First-principles data

With PBEsol, we obtain for a (111)-oriented surface of PtCu3 (space group Pm-3m) (8.6 Å thick film) a mean density of states in a window of roughly ±0.2 eV centred on EF of 0.375 states/eV per atom.